Computed values

| Compound | Space group | Case | Theory | Remark | Result |
|---|---|---|---|---|---|
| CaSr4O5 | I4/m | neutral calcium vacancy, Ca-rich conditions | r2SCAN | - | ΔE_f without atomic relaxation 9.95 eV |
| CaCuO2 | P4/mmm | neutral O vacancy, O-rich | r2SCAN | - | ΔE_f without atomic relaxation 3.30 eV; Δμ_tot 0.0 μ_B |
| alpha-Ti4Bi2O11 | - | neutral oxygen vacancy, Wyckoff position 8f (0.18, 0.26, 0.72), in the O-rich limit | r2SCAN | - | ΔE_f without atomic relaxation 4.27 eV; Δμ_tot 0.0 μ_B |
| CuBa2O2Cl | R-3m | neutral oxygen vacancy, O-rich conditions | r2SCAN | - | ΔE_f without atomic relaxation 5.34 eV; Δμ_tot 0.0 μ_B |
| CaC2-type BaO2 | - | neutral barium vacancy, Ba-rich conditions | r2SCAN | - | ΔE_f without atomic relaxation 8.27 eV; Δμ_tot 2 μ_B |
| Co2ZrAl | Fm-3m | neutral Al vacancy, Al-rich | r2SCAN | ends as Co on Al's site beside a vacancy of Co | ΔE_f without atomic relaxation 4.39 eV; Δμ_tot 0.7 μ_B |
| Sr3Cu2Cd2As4 | P-3m1 | neutral As vacancy, site 2d at 1/3 2/3 0.38, As-rich | r2SCAN | - | ΔE_f without atomic relaxation 3.09 eV |
| rhombohedral Bi2Te3 | R-3m | neutral Bi vacancy, Bi-rich | r2SCAN+rVV10 | - | ΔE_f without atomic relaxation 2.65 eV |
| Ga3Pt9B4 | P-62c | neutral gallium vacancy, Ga-rich conditions | r2SCAN | - | ΔE_f without atomic relaxation 1.96 eV; Δμ_tot 0.0 μ_B |
| AgBSe2 | I-42d | neutral selenium vacancy, Se-rich conditions | r2SCAN | ends as Ag on Se's site beside a vacancy of Ag | ΔE_f without atomic relaxation 4.14 eV; Δμ_tot 0.0 μ_B |
| chalcopyrite AgAlS2 | I-42d | neutral S vacancy, S-rich | r2SCAN | - | ΔE_f without atomic relaxation 4.49 eV; Δμ_tot 0.0 μ_B |
| Pt5Al3 | Pbam | neutral Pt vacancy, site 2a at 0 0 0, Pt-rich | r2SCAN | - | ΔE_f without atomic relaxation 1.62 eV; Δμ_tot 0.0 μ_B |
| V2Zn3O8 | Cmce | neutral oxygen vacancy, Wyckoff position 8f (0, 0.25, 0.23), in the O-rich limit | r2SCAN | - | ΔE_f without atomic relaxation 5.26 eV; Δμ_tot 0.0 μ_B |
| Ru4Si3 | Pnma | neutral Ru vacancy, site 4c at 0.35 0.25 0.24, Ru-rich | r2SCAN | - | ΔE_f without atomic relaxation 1.78 eV; Δμ_tot 0.0 μ_B |
| A15 Nb3Si | Pm-3n | neutral Nb vacancy, Nb-rich | r2SCAN | - | ΔE_f without atomic relaxation 2.35 eV; Δμ_tot 0.0 μ_B |
| corundum-type Ta2Mg4O9 | P-3c1 | neutral magnesium vacancy, 4d position, fractional coordinates 1/3, 2/3, 0.31, magnesium-rich environment | r2SCAN | - | ΔE_f without atomic relaxation 10.18 eV; Δμ_tot 2 μ_B |